First-principles data

We ran r2SCAN on monoclinic Hf4Ni3Ir (space group Pm) and found that its unscreened intraband plasma energy is 3.09 eV, its lowest principal unscreened plasma frequency is 2.96 eV, its energy of the lowest plasmon mode is 16.46 eV, its α_s (opaque sample) is 43 %, its luminous transmittance T_lum for a 10 nm thin film is 22 % and its hyperbolic spectral bandwidth Δ(ħω) is 0.00 eV.